DFT results

Within AM05, LuInAl2O6 [R3] (remark: doubtful) is found to have a hole mass (harmonic mean over directions) of 2.071 m_e.

ZrGeSi₄N₈ [#6] was studied in GFN1-xTB (tight binding) (remark: doubtful), where its mean electron mass equals 5.81 electron masses.

Within r²SCAN, a sheet of NbWS4 is found to have a work function of 6.08 eV.

Within GGA-PBE, a neutral Ge interstitial in SnGe2O6 [C2] (36-atom cell, from the pure elements) (remark: doubtful: it includes the strain energy of another functional's geometry) is found to have a defect formation energy of 1.62 eV.

When undoped ZrO2 (phase not stated) is measured, the band gap is 5.6 eV. N replacing O (3-fold site) in zirconia [#29] (1-in-16 replacement) was studied in r²SCAN+rVV10, where its calculated widest gap near the Fermi level equals 2.203 eV and its calculated gap between filled and empty levels equals 1.643 eV.

Within GGA-PBEsol, Sr₂PbTiO₆ [#87] is found to have an energy of formation of -2.48 eV per atom.

Ga₂AlSb₃ [#156] was studied in GGA-PBE, where its lattice constant a equals 4.400 Å, its lattice constant c equals 10.77 Å, its density equals 4.891 g/cm³, its mean distance to the nearest neighbour equals 2.691 Å and its shortest distance between two atoms equals 2.688 Å.

Within r²SCAN, Co₂HfSi₂ [#139] is found to have a density of states within about 0.2 eV of the Fermi level of 0.440 states/eV per atom.

Within PET-OMAD-S (machine-learned potential), the (010) facet of Cd₂ZnS₂Se [#44] (film thickness 6.1 Å) is found to have a surface energy of 0.46 J/m².

The (110) facet of CdZnTe₂ [#122] (film thickness 6.7 Å) was studied in PW91, where its calculated band gap equals 1.64 eV.

Within GGA-PBE, the (100) facet of CoSbO₄ [#119] (film thickness 3.9 Å) is found to have an ionization potential of 6.15 eV.

Within EAM (force field), the (100) facet of θ-Al₂Cu (film thickness 5.9 Å) is found to have a surface energy of 1.19 J/m².

P replacing Se (site 1 of 3) in Hf₂SnSe₆ [#164] (1-in-24 replacement) was studied in PBE+D3(BJ), where its calculated gap between filled and empty levels equals 0.000 eV.

The neutral C vacancy in orthorhombic ditungsten carbide (tungsten-rich, 24 atoms/cell) was studied in PET-OMAD-S (machine-learned potential), where its defect formation energy equals 0.59 eV.

Within r²SCAN, P replacing O (4-fold site) in Na₂Cu₂TeO₆ [#12] (1-in-24 replacement) is found to have a net spin moment of the cell of 1 μB and a largest spin moment on one atom of 0.650 μB.

Within GGA-PBEsol, Ge₃Si₃N₈ [#9] (remark: doubtful: it includes the strain energy of another functional's geometry) is found to have an energy of formation of -0.65 eV per atom.

The (100) facet of IrCuAl₄ [#97] (film thickness 9.1 Å) was studied in GGA-PBE, where its mean distance to the nearest neighbour equals 2.489 Å, its distance between the film's outermost nuclei equals 7.939 Å and its shortest distance between two atoms equals 2.448 Å.

Experiment gives bulk Ru (phase not stated) a band gap of 0 eV (a metal, no gap). Within GGA-PBEsol, the (111) facet of fcc ruthenium (film thickness 13.2 Å) is found to have a calculated band gap of 0.00 eV.

A neutral Ti-on-Zr antisite in ZrTi₂N₃ [#139] (periodic cell with 30 atoms) was studied in GGA-PBEsol, where its density of states within about 0.4 eV of the Fermi level equals 0.413 states/eV per atom.

The (010) surface of GeSiN2O [Cm] (9.0 Å film) was studied in RPBE, where its ionization potential equals 6.27 eV.

Within WC, N substituting for O (site 3 of 6) in La3YO6 [P3m1] (1 in 18) is found to have a net spin moment of the cell of 1 μB and a largest spin moment on one atom of 0.687 μB.

MgHgZnS₃ [#156] was studied in GGA-PBEsol, where its lattice constant a equals 3.971 Å, its lattice constant c equals 9.828 Å, its density equals 4.782 g/cm³, its mean distance to the nearest neighbour equals 2.403 Å and its shortest distance between two atoms equals 2.320 Å.

Ta substituting for Hf (site 1 of 2) in HfZrN2 [P-3m1] (16.7% Ta) was studied in LDA, where its density of states within about 0.4 eV of the Fermi level equals 0.330 states/eV per atom.

Within GGA-PBEsol, the (101̄0) facet of NiAs-type vanadium phosphide (film thickness 13.6 Å) (remark: doubtful: it includes the strain energy of another functional's geometry) is found to have a surface energy of 1.90 J/m².